Compound, Symmetry, System, Theory, Result, experiment
In6NAs5, Cm, "Si_{As} center (site 2 of 3), 1 in 15", DFT (r2SCAN), lattice constant a 7.173 Å; unit cell dimension b 12.59 Å; c-axis lattice parameter 7.239 Å; ⟨d⟩ from the doped site to its 4 NNs 2.584 Å; lattice volume change on a per-atom basis -0.131 %, -
Pb3CdTe4, Cmmm, "Ag_{Pb} center (site 2 of 2), 1 in 12", DFT (PBEsol), lattice constant a 8.962 Å; unit cell dimension b 12.65 Å; c-axis lattice parameter 4.458 Å; ⟨d⟩ from the doped site to its 6 NNs 3.123 Å; lattice volume change on a per-atom basis -0.452 %, -
NbSnS3Se, P3m1, -, r²SCAN+D3(BJ), lattice constant a 3.558 Å; c-axis lattice parameter 23.95 Å, -
ordered Mg0.2Zn0.8Zr, P4/mmm, -, DFT (r2SCAN), lattice constant a 3.351 Å; c-axis lattice parameter 16.95 Å; mass per unit volume 6.475 g/cm3; average nearest-neighbor distance 2.895 Å; separation of the closest pair of atoms 2.877 Å, -
K2CuBr3, Pnma, "I_{Br} center (site 1 of 3), 1 in 24", DFT (r2SCAN), lattice constant a 12.68 Å; unit cell dimension b 4.316 Å; c-axis lattice parameter 13.28 Å; mean separation between the doped site and its nearest neighbour (NN) 2.574 Å; lattice volume change on a per-atom basis 1.078 %, -
CaIrO3-type MgGeO3, -, "Fe_{Ge} center, 16.7% Fe", DFT (PBEsol), lattice constant a 2.819 Å; unit cell dimension b 9.323 Å; c-axis lattice parameter 6.930 Å; ⟨d⟩ from the doped site to its 6 NNs 1.890 Å; lattice volume change on a per-atom basis -0.764 %, -
FeSi-type PdAl, -, "Ag_{Pd} center, 1 in 16", DFT (r2SCAN), lattice constant a 4.875 Å; ⟨d⟩ from the doped site to its 13 NNs 2.818 Å; lattice volume change on a per-atom basis 0.675 %, -
orthorhombic YAlO3, -, "Hg_{Al} center, 1 in 8", hybrid DFT (HSE06), lattice constant a 5.490 Å; unit cell dimension b 7.416 Å; c-axis lattice parameter 5.221 Å; ⟨d⟩ from the doped site to its 6 NNs 2.162 Å; lattice volume change on a per-atom basis 4.906 %, -
Fe2PtPd, P2/m, "Ga substituting for Fe (site 1 of 3), 1 in 16", DFT (PBEsol), lattice constant a 5.385 Å; unit cell dimension b 2.692 Å; c-axis lattice parameter 7.859 Å; ⟨d⟩ from the doped site to its 12 NNs 2.691 Å; lattice volume change on a per-atom basis 0.519 %, -
Fe2P2O7, C2/m, -, DFT (r2SCAN), lattice constant a 6.523 Å; unit cell dimension b 8.020 Å; c-axis lattice parameter 4.700 Å, -
WTiMo2S8, Pmm2, -, r²SCAN+D3(BJ), lattice constant a 3.196 Å; unit cell dimension b 12.19 Å; c-axis lattice parameter 5.574 Å, -
ordered AlP0.8As0.2, Cm, -, hybrid DFT (HSE06), lattice constant a 12.93 Å; unit cell dimension b 3.901 Å; c-axis lattice parameter 9.553 Å, -
BaNiO2, Cmcm, "Rh_{Ni} center, 1 in 8", hybrid DFT (HSE06), lattice constant a 5.762 Å; unit cell dimension b 9.156 Å; c-axis lattice parameter 4.823 Å; ⟨d⟩ from the doped site to its 4 NNs 2.027 Å; lattice volume change on a per-atom basis 1.001 %, -
CuAlTe2, I-42d, "Co_{Al} center, 1 in 8", DFT (r2SCAN), lattice constant a 6.015 Å; c-axis lattice parameter 12.01 Å; ⟨d⟩ from the doped site to its 4 NNs 2.571 Å; lattice volume change on a per-atom basis -0.883 %, -
SrRu2BGe2, P4/mmm, -, DFT (r2SCAN), lattice constant a 4.178 Å; c-axis lattice parameter 5.684 Å, -
ferroelectric LiNbO3, R3c, -, DFT (r2SCAN), lattice constant a 5.133 Å; c-axis lattice parameter 13.88 Å, "a = 5.15, c = 13.86 Å (hexagonal, single crystal)"
MgScSe2, P-3m1, "N substituting for Se (next to 3 Mg and 3 Sc), 1 in 18", DFT (r2SCAN), lattice constant a 3.837 Å; c-axis lattice parameter 18.75 Å; ⟨d⟩ from the doped site to its 6 NNs 2.307 Å; lattice volume change on a per-atom basis -2.544 %, -
M-type LuTaO4, C2/c, "Te_{Ta} center, 1 in 4", hybrid DFT (HSE06), lattice constant a 6.934 Å; unit cell dimension b 10.88 Å; c-axis lattice parameter 5.055 Å; ⟨d⟩ from the doped site to its 4 NNs 1.950 Å; lattice volume change on a per-atom basis 1.359 %, -
CN, Pnnm, "Co_{C} center, 1 in 16", hybrid DFT (HSE06), lattice constant a 3.978 Å; unit cell dimension b 5.385 Å; c-axis lattice parameter 2.382 Å; ⟨d⟩ from the doped site to its 4 NNs 1.768 Å; lattice volume change on a per-atom basis 5.106 %, -
ordered Cd0.75Zn0.25S, P3m1, "As_{S} center (site 5 of 8), 1 in 24", DFT (r2SCAN), lattice constant a 4.081 Å; c-axis lattice parameter 26.71 Å; ⟨d⟩ from the doped site to its 4 NNs 2.495 Å; lattice volume change on a per-atom basis 0.720 %, -
In5Bi, R32, -, DFT (r2SCAN), lattice constant a 5.751 Å; c-axis lattice parameter 17.43 Å; mass per unit volume 7.811 g/cm3; average nearest-neighbor distance 3.287 Å; separation of the closest pair of atoms 3.253 Å, -
Ca4Sn2N, I41/amd, "C_{N} center, 1 in 4", DFT (r2SCAN), lattice constant a 4.914 Å; c-axis lattice parameter 28.88 Å; ⟨d⟩ from the doped site to its 6 NNs 2.462 Å; lattice volume change on a per-atom basis 1.452 %, -
Ga4Al2PSb5, Cm, -, DFT (r2SCAN), lattice constant a 7.401 Å; unit cell dimension b 4.276 Å; c-axis lattice parameter 20.94 Å; mass per unit volume 4.875 g/cm3; average nearest-neighbor distance 2.583 Å; average distance from P to its 4 nearest neighbors 2.507 Å, -
Cs2SnCl4Br2, I4/mmm, "I_{Cl} center, 1 in 16", hybrid DFT (HSE06), lattice constant a 7.758 Å; c-axis lattice parameter 10.79 Å; mean separation between the doped site and its nearest neighbour (NN) 2.823 Å; lattice volume change on a per-atom basis 2.103 %, -